DFT results

bare Cu(111), reaction Co(iPr-amd)2 → C16H33CoN4* + H* (by C-H scission; Co(iPr-amd)2 = bis(N,N'-diisopropylacetamidinato)cobalt), 1.48 nm² cell by r2SCAN+rVV10 (remark: this method missed its lab check on barriers; a lower, reacted state exists; the adsorbed molecule has a nearly broken bond) → activation barrier (from the adsorbed state) 0.89 eV
amorphous MoO3 with 4.1 OH per nm² (a model of molybdenum's native oxide), carrying the product of O-H* + Ru(dmpd)2 → O-Ru(dmpd)* + Hdmpd, reaction Ru(dmpd)* + H2 → RuH(dmpd)* + H* (with that H on an atom that held the fragment), 1.46 nm² cell by r2SCAN+rVV10 (remark: not checked against measurements; from a constrained structure, not a true saddle; one patch of a glass that a learned potential made; the precursor's own reaction is doubtful) → activation barrier (from the adsorbed state) 1.00 eV, transition-state energy (relative to the separated reactants) 0.86 eV
amorphous Ta2O5 with 4.7 OH per nm² plus the O-MoOCl3* groups left by O-H* + MoOCl4 → O-MoOCl3* + HCl, reaction MoOCl3* + H2 → MoHCl3(OH)*, supercell area of 1.27 nm² by optB88-vdW//r2SCAN+rVV10 (remark: not checked against measurements; one patch of a glass that a learned potential made; the precursor's own reaction is doubtful; the slab has a lower form) → activation barrier (from the adsorbed state) 2.00 eV, transition-state energy (relative to the separated reactants) 1.90 eV, reaction energy (from the separated reactants to the adsorbed products, with the surface annealed) 0.70 eV
Cu2O(100), 5.6 bridging OH per nm², as native-oxide model for Cu, with O-WF5* from WF6 + O-H* → O-WF5* + HF, reaction WF5* + H2 → WHF4* + HF, supercell area of 1.43 nm² by r2SCAN+rVV10 (remark: not checked against measurements; the path was followed in a higher electronic state) → activation barrier (from the adsorbed state) 1.56 eV, transition-state energy (relative to the separated reactants) 1.46 eV, reaction energy (from the separated reactants to the adsorbed products) 1.13 eV, desorption energy of the gaseous product 0.54 eV
model ruthenium native oxide, disordered RuO2 on Ru(0001), OH density 3.8 per nm², reaction O-H* + Zr(NMe2)4 → O-Zr(NMe2)3* + HNMe2 (Zr(NMe2)4 = tetrakis(dimethylamido)zirconium), supercell area of 1.57 nm² by rev-vdW-DF2//r2SCAN+rVV10 (remark: r2SCAN+rVV10 missed its lab check on barriers; includes a change of the surface's moments; includes a rearrangement of the surface; its electronic state is in doubt; one patch of a glass that a learned potential made) → activation barrier (from the adsorbed state) 0.16 eV
clean Rh(111) surface, reaction C4H9S* → C4H9* + S* at a full inhibitor layer of butanethiol (bound by BuSH → C4H9S* + ½ H2; 7.0 per nm²), supercell area of 0.99 nm² by RPBE//r2SCAN+rVV10 (remark: r2SCAN+rVV10 missed its lab check on layers' densities and losses; a lower path may exist; its electronic state is in doubt; r2SCAN+rVV10's magnetism here may be an artefact) → activation barrier 1.58 eV
bare Pt(111), reaction MoO2(acac)2 → MoO(acac)2* + O* (MoO2(acac)2 = bis(acetylacetonato)dioxomolybdenum), 1.67 nm² cell by r2SCAN+rVV10 (remark: this method missed its lab check on barriers; a higher saddle may lie on the way; an unconfirmed saddle; its electronic state is in doubt) → activation barrier (from the adsorbed state) 1.22 eV, transition-state energy (relative to the separated reactants) -1.41 eV
hydroxylated (-111) surface of monoclinic ZrO2, with 4.5 bridging OH groups per nm², reaction Ru(acac)2(CO)2 → RuC12H14O6* (in which its C bonds to the surface's O; Ru(acac)2(CO)2 = bis(acetylacetonato)dicarbonylruthenium), supercell area of 1.33 nm² by ωB97M-V//r2SCAN+rVV10 (remark: r2SCAN+rVV10 missed its lab check on barriers; crowded by its periodic images; includes a rearrangement of the surface; the adsorbed molecule has a nearly broken bond; the saddle may be that of another motion) → activation barrier (from the adsorbed state) 2.76 eV
amorphous HfO2 with 6.7×10¹⁴ OH/cm², reaction Si(nPr)Cl3 → Si(nPr)Cl2* + Cl* (Si(nPr)Cl3 = trichloro(propyl)silane), supercell area of 1.19 nm² by HSE06-D3(BJ)//r2SCAN+rVV10 (remark: r2SCAN+rVV10 missed its lab check on barriers; a lower path may exist; includes a rearrangement of the surface; one patch of a glass that a learned potential made; other bonds change too) → activation barrier (from the adsorbed state) 0.51 eV
clean W(110) surface, reaction C8H17S* → C8H16 + SH* at a full inhibitor layer of 1-octanethiol (bound by OctSH → C8H17S* + ½ H2; 6.1 per nm²), supercell area of 1.48 nm² by rev-vdW-DF2//r2SCAN+rVV10 (remark: r2SCAN+rVV10 missed its lab check on layers' densities and losses; a higher saddle may lie on the way; the saddle may be that of another motion) → activation barrier 2.08 eV
bare TiN(100) surface, reaction Ru(EtCp)(NC4H4) → C11H12NRu* + H* (by C-H scission, on the surface's metal atoms; Ru(EtCp)(NC4H4) = (ethylcyclopentadienyl)(pyrrolyl)ruthenium) at a full inhibitor layer of butanethiol (bound by BuSH → C4H9S* + ½ H2; 5.6 per nm²), supercell area of 1.78 nm² by optB88-vdW//r2SCAN+rVV10 (remark: not checked against measurements; a structure isn't fully relaxed; from a constrained structure, not a true saddle; its electronic state is in doubt; the inhibitors move aside, over an unknown barrier; the reference layer relaxed to a lower form) → activation barrier (from the adsorbed state) 6.37 eV
wurtzite CoO(0001) with 5.7 bridging OH per nm² (a model of cobalt's native oxide), carrying the product of Mo(CO)6 → Mo(CO)5* + CO, reaction Mo(CO)5* + H2 → Mo(CO)5(H2) (which leaves the surface), supercell area of 1.40 nm² by rev-vdW-DF2//r2SCAN+rVV10 (remark: not checked against measurements; this method nearly closes the oxide's gap) → activation barrier (from the adsorbed state) 0.74 eV, transition-state energy (relative to the separated reactants) 0.66 eV, reaction energy (from the separated reactants to the adsorbed products) 0.30 eV, reaction energy (from the separated reactants to the separated products) 0.63 eV, desorption energy of the gaseous product 0.33 eV
clean Ir(111) surface, reaction HfCp(NMe2)3 → C11H22HfN3* + H* (by C-H scission; HfCp(NMe2)3 = (cyclopentadienyl)tris(dimethylamido)hafnium), supercell area of 1.02 nm² by optB88-vdW//r2SCAN+rVV10 (remark: r2SCAN+rVV10 missed its lab check on barriers; crowded by its periodic images; the adsorbed molecule has a nearly broken bond) → activation barrier (from the adsorbed state) 1.07 eV
clean Ru(10-10) surface, reaction Ru(EtCp)2 → Ru(EtCp)* + EtCp* (Ru(EtCp)2 = bis(ethylcyclopentadienyl)ruthenium) at a full inhibitor layer of aniline (bound by aniline → C6H6N* + ½ H2; 3.3 per nm²), supercell area of 0.92 nm² by optB88-vdW//r2SCAN+rVV10 (remark: not checked against measurements; crowded by its periodic images; from a constrained structure, not a true saddle; its electronic state is in doubt; r2SCAN+rVV10's magnetism here may be an artefact; the inhibitors move aside, over an unknown barrier) → activation barrier (from the adsorbed state) 5.82 eV
amorphous Al2O3 with 7.2×10¹⁴ OH/cm², reaction O-H* + Si3H8 → O-SiH(SiH3)2* + H2, supercell area of 1.11 nm² by r2SCAN+rVV10 (remark: this method missed its lab check on barriers; a higher saddle may lie on the way; an unconfirmed saddle; includes a surface proton's move; one patch of a glass that a learned potential made; other bonds change too; the slab has a lower form) → activation barrier (from the adsorbed state) 1.17 eV
amorphous Si3N4 with surface densities of 4.3 NH2 and 4.3 NH per nm², reaction N-H* + Ir(MeCp)(chd) → N-Ir(MeCp)(chd·H)* (Ir(MeCp)(chd) = (1,3-cyclohexadiene)(methylcyclopentadienyl)iridium), supercell area of 1.16 nm² by HSE06-D3(BJ)//r2SCAN+rVV10 (remark: r2SCAN+rVV10 missed its lab check on barriers; its edge-sharing tetrahedra may be unusually reactive; one patch of a glass that a learned potential made; the saddle may be that of another motion; the slab has a lower form) → activation barrier (from the adsorbed state) 2.20 eV, transition-state energy (relative to the separated reactants) 1.13 eV
hydroxylated hexagonal La2O3(0001) (10.0 OH/nm²), reaction MoF6 → MoF5* + F*, supercell area of 1.20 nm² by optB88-vdW//r2SCAN+rVV10 (remark: r2SCAN+rVV10 missed its lab check on barriers; includes a surface proton's move; other bonds change too; the slab has a lower form; the surface has many forms, and lower ones may exist) → activation barrier (from the adsorbed state) 0.75 eV
4H-SiC(0001), with one OH on each top Si atom, reaction Ru(PhEt)(Et-chd) → Ru(PhEt)* + Et-chd (with further changes of bonds; Ru(PhEt)(Et-chd) = (1-ethyl-1,4-cyclohexadiene)(ethylbenzene)ruthenium), 0.98 nm² cell by optB88-vdW//r2SCAN+rVV10 (remark: r2SCAN+rVV10 missed its lab check on barriers; a lower path may exist; crowded by its periodic images; from a constrained structure, not a true saddle; on the hexagonally stacked one of this polytype's two terraces) → activation barrier (from the adsorbed state) 2.62 eV
bare cubic-phase TaN(100) with a distortion, reaction Ru(chd)(CO)3 → C9H7O3Ru* + H* (by C-H scission, on the surface's metal atoms; Ru(chd)(CO)3 = tricarbonyl(1,3-cyclohexadiene)ruthenium), supercell area of 1.54 nm² by optB88-vdW//r2SCAN+rVV10 (remark: r2SCAN+rVV10 missed its lab check on barriers; a structure isn't fully relaxed; its electronic state is in doubt; other bonds change too; the ideal slab's distortion is peculiar to this cell) → activation barrier (from the adsorbed state) 1.25 eV, transition-state energy (relative to the separated reactants) -1.65 eV
(2×1)-reconstructed Si0.5Ge0.5(100) with each dimer atom capped by one H, reaction Ge-H* + MoOCl4 → Ge-Cl* + MoHOCl3, supercell area of 1.22 nm² by HSE06-D3(BJ)//r2SCAN+rVV10 (remark: r2SCAN+rVV10 missed its lab check on barriers; an electron probably moves on adsorption; its electronic state is in doubt; one random arrangement of the alloy) → activation barrier (from the adsorbed state) 0.79 eV
amorphous WO3 with 4.1 OH/nm² (model of the native oxide on W), reaction O-H* + Mo(MeCp)(CO)2(NO) → O-Mo(CO)2(NO)* + MeCpH (Mo(MeCp)(CO)2(NO) = dicarbonyl(methylcyclopentadienyl)(nitrosyl)molybdenum), supercell area of 1.46 nm² by optB88-vdW//r2SCAN+rVV10 (remark: r2SCAN+rVV10 missed its lab check on barriers; a lower path may exist; one patch of a glass that a learned potential made) → activation barrier (from the adsorbed state) 0.86 eV, transition-state energy (relative to the separated reactants) -0.14 eV
amorphous SiO2 surface with 4.1 F atoms per nm², reaction Ru(PhEt)(Et-chd) → Ru(PhEt)* + Et-chd (Ru(PhEt)(Et-chd) = (1-ethyl-1,4-cyclohexadiene)(ethylbenzene)ruthenium), supercell area of 1.45 nm² by r2SCAN+rVV10 (remark: this method missed its lab check on barriers; a higher saddle may lie on the way; a lower path may exist; a structure isn't fully relaxed; an unconfirmed saddle; crowded by its periodic images; one patch of a glass that a learned potential made; the slab has a lower form) → activation barrier (from the adsorbed state) 2.02 eV
bare NiAl(110), reaction Ru(dmbd)(CO)3 → C9H9O3Ru* + H* (by C-H scission; Ru(dmbd)(CO)3 = tricarbonyl(2,3-dimethylbutadiene)ruthenium), 0.92 nm² cell by RPBE//r2SCAN+rVV10 (remark: r2SCAN+rVV10 missed its lab check on barriers; other bonds change too; the adsorbed molecule has a nearly broken bond) → activation barrier (from the adsorbed state) 1.21 eV
amorphous TiO2 (4.1 OH per nm²) after chemisorption of Ru(C6H6)(chd) as O-Ru(C6H6)(chd·H)* at O-H* sites, with no ligand released, reaction Ru(C6H6)(chd·H)* + H2 → RuH(C6H6)* + chd·H2, supercell area of 1.46 nm² by r2SCAN+rVV10 (remark: not checked against measurements; a lower path may exist; one patch of a glass that a learned potential made) → activation barrier (from the adsorbed state) 1.09 eV, transition-state energy (relative to the separated reactants) 0.99 eV